NbTi (Cmmm), (100) surface, 9.7 Å film | rev-vdW-DF2 | work function: 3.74 eV
InBNSb (P3m1, no. 156) | rev-vdW-DF2 | formation energy: 0.14 eV per atom
Fe2PtPd (Pmmm), (110) surface, 8.7 Å film | PBE | magnetic moment: 1.67 μB per atom
NaSnP (P63mc, no. 186), (11-20) facet, film thickness 5.8 Å | LDA | electron affinity: 3.45 eV
sodium superoxide (NaO2), thin (010)-oriented layer, around 8 angstroms thick, outermost oxygen swapped out for carbon | optB86b-vdW | density of states within about 0.2 eV of the Fermi level: 0.366 states/eV per atom
TaMoN2 (P-3m1), neutral Ta vacancy, 36-atom cell | BLYP | density of states within about 0.4 eV of the Fermi level: 0.324 states/eV per atom
ordered Sn0.25Si0.25Ge0.5 (P-4m2, no. 115) | AM05 | density of states within about 0.4 eV of the Fermi level: 0.054 states/eV per atom | energy of mixing from SiGe and SnGe in the F-43m structure: 44.02 meV/atom
palladium diantimonide (PdSb2) (Pa-3, no. 205), (111) facet, film thickness 3.7 Å | PBE | density of states within about 0.4 eV of the Fermi level: 0.290 states/eV per atom